InGaZnO₄ (amorphous, low density, 5.53 g/cm³), O atom (of those within 4 Å) whose 1s level changes most at an O vacancy (charge +2) | r²SCAN with a full core hole (remark: such values missed their lab check; a learned potential made the glass; some sites include a lasting rearrangement of the glass) | O K-edge absorption centroid (528–548 eV, 1 eV broadening, calibrated to the measured ZnO peak, maximum over 16 sites) 539.15 eV | site-to-site variation (1σ) in the O K-edge XAS centroid energy across 16 sites 0.32 eV | O K-edge XAS onset shift vs. the same atom without the defect (mean of 16 sites) -0.05 eV | shift of the O K-edge absorption threshold with respect to the same atom in the absence of the defect, minimum across 16 sites -1.15 eV | maximum signed shift among 16 sites of the O K-edge NEXAFS onset from that of the same atom in the defect-free cell 0.72 eV | 1σ width of the distribution of O K-edge absorption onset shifts over 16 sites 0.56 eV